[HSE06 on r²SCAN geometries] SiC (P6_3mc), indium on the silicon sublattice at the Si core of a vacancy-type Frank partial, 4H, 1/4[0001] Burgers vector, ⟨11-20⟩ line, (0001) fault, lowest core configuration found, one defect per 12.3 Å of dislocation line (remark: the same calculation in r2SCAN missed its lab check in Si; the clean core has a lower form, which was corrected for): binding energy to the dislocation (positive if they attract, Fermi level 0.59 eV above the valence band) = 3.91 eV, binding energy to the dislocation (positive if they attract, Fermi level 2.27 eV above the valence band) = 1.87 eV
[HSE06 on r²SCAN geometries] Si (Fd-3m), Bi on Si's site at the 90° Shockley partial, Burgers vector 1/6⟨112⟩, line along ⟨110⟩, glide plane (111), core structure: glide set, with the single-period reconstruction, one defect per 15.4 Å of line (remark: the same calculation in r2SCAN missed its lab check): binding energy to the dislocation (positive if they attract, charge +1) = 0.45 eV